## 2H-MoS$_{2}$ (P6$_{3}$/mmc), N incorporated on the S sublattice, 2H polytype, at the measured lattice, charge -1, C3v symmetry, local vibrational mode: the 2nd highest of 3, 2-fold degenerate
r2SCAN meta-GGA results
harmonic vibrational wavenumber: 552 1/cm
harmonic vibrational frequency ω calculated with the smaller number of displacements used for comparing DFT functionals: 555 1/cm
localised-mode wavenumber in the harmonic approximation for ¹⁵N rather than ¹⁴N on the defect's N site: 535 1/cm

## ordered Hf$_{0.5}$Zr$_{0.5}$O$_{2}$ (Pc), complex of C incorporated on the O sublattice and Ga incorporated on the Hf sublattice, polar orthorhombic phase, Hf and Zr in alternate (001) planes, charge +3, at a 3-fold site of O, C1 symmetry, local vibrational mode: the 3rd highest of 4
r2SCAN meta-GGA results
remark: its lab check passed, but had no case like this; the structure may be metastable in r2SCAN
harmonic vibrational wavenumber: 888 1/cm
harmonic vibrational wavenumber after ¹²C → ¹³C isotopic substitution of the defect's C: 867 1/cm

## zinc blende GaAs (F$\bar{4}$3m), complex of As on the Ga site and B incorporated on the Ga sublattice, charge 0, Cs symmetry, local vibrational mode: the highest of 3
RPBE at r2SCAN's lattice results
harmonic frequency calculated in the 64-atom host supercell with one k-point: 549 1/cm

## cubic InP (F$\bar{4}$3m), complex of C incorporated on the P sublattice and Si incorporated on the In sublattice, charge 0, C3v symmetry, local vibrational mode: the 6th highest of 6 found about its light atoms, 2-fold degenerate, in a phonon gap
r2SCAN meta-GGA results
remark: its lab check passed, but had no case like this; further local modes may be missing
harmonic vibrational wavenumber: 222 1/cm
harmonic LVM frequency ω with ³⁰Si instead of ²⁸Si as the defect Si atom: 220 1/cm

## cubic Y$_{2}$O$_{3}$ (Ia$\bar{3}$), complex of Ca incorporated on the Y sublattice and Si incorporated on the Y sublattice, charge 0, C1 symmetry, local vibrational mode: the 4th highest of 4, mainly a stretch of O-Si
r2SCAN meta-GGA results
remark: its lab check passed, but had no case like this
harmonic vibrational wavenumber: 732 1/cm
harmonic LVM frequency ω with ³⁰Si instead of ²⁸Si as the defect Si atom: 729 1/cm
¹⁸O-labelled mode wavenumber in the harmonic approximation (label replacing one ¹⁶O at 1.69 Å from the Si of the defect): 713 1/cm

## a-InGaZnO$_{4}$ (6.9 OH/nm²), band of the Ga-O stretch of OH bonded to Ga (the higher in wavenumber of 2 such; one mode per cell) at the reacting site before the step O-H* + HfCl4 → O-HfCl3* + HCl, A$_{cell}$ = 1.2 nm²
GGA-PBEsol results
remark: such values missed their lab check in r2SCAN+rVV10; one small patch, and a learned potential made the glass
ω$_{harm}$: 669 1/cm

## hydroxylated (101) face of α-cristobalite SiO$_{2}$ with 4.9 OH nm⁻² present as single silanols, band of the antisymmetric N-C stretch of CH3 bonded to N (the higher in wavenumber of 2 such; 2 modes per cell) at the reacting site after the step O-H* + HfCp(NMe2)3 → O-Hf(NMe2)3* + CpH, A$_{cell}$ = 1.6 nm²
rev-vdW-DF2 results
remark: such values missed their lab check in r2SCAN+rVV10; the product may have lower forms
harmonic band position averaged over modes with intensities as weights: 1147 1/cm

## uncovered (111) face of rhodium, band of the rock of CH3 bonded to C (mixed with the wag of CH2 bonded to C and Zn; the 2nd highest in wavenumber of 4 such; one mode per cell) at the reacting site after the step ZnEt2 → ZnEt* + Et*, A$_{cell}$ = 1.0 nm²
r2SCAN+rVV10 results
remark: such values missed their lab check in r2SCAN+rVV10; the product may have lower forms
ω$_{harm}$: 1134 1/cm
harmonic wavenumber ν̃ of the deuterated analogue (D instead of H): 935 1/cm

## a-HfO$_{2}$ (6.7 OH/nm²), band of the O-H stretch of weakly hydrogen-bonded OH bonded to two Hf (the higher in wavenumber of 2 such; 2 modes per cell) at the reacting site after the step O-H* + HfCl4 → O-HfCl3* + HCl, A$_{cell}$ = 1.2 nm²
GGA-PBEsol results
remark: such values missed their lab check in r2SCAN+rVV10; one small patch, and a learned potential made the glass; the product may have lower forms
harmonic band position averaged over modes with intensities as weights: 3620 1/cm

## CuAu-I ordered InGaAs2 (P-4m2), Zn on Ga's site next to interstitial H, In and Ga in alternate (001) planes (the real alloy is mostly random), charge 0, Cs symmetry, local vibrational mode: the 3rd highest of 3, a bend or wag of H across its bond to As
PBEsol at r2SCAN's lattice results
harmonic frequency calculated in the 64-atom host supercell with one k-point: 419 1/cm

## bare Ru(0001), band of the antisymmetric N-C stretch of CH bonded to two C and N (mixed with the rock of CH3 bonded to C; one mode per cell) at the reacting site after the step SiH3(NiPr2) → SiH3* + NiPr2*, 1.0 nm² cell
GGA-PBEsol results
remark: such values missed their lab check in r2SCAN+rVV10; the product may have lower forms
ω$_{harm}$: 944 1/cm

## uncovered (110) face of molybdenum, band of the symmetric Mo-N stretch of N bonded to two C and two Mo (mixed with the motion of the slab's own bonds; one mode per cell) at the reacting site before the step NMe2* → MeN=CH2* + H* (earlier: NMe2 is adsorbed alone), A$_{cell}$ = 1.1 nm²
GGA-PBEsol results
remark: such values missed their lab check in r2SCAN+rVV10
ω$_{harm}$: 319 1/cm